With r²SCAN+rVV10, we obtain for CuAlCOCl4 in P-1 a c_V(298 K) of 0.656 J/g·K.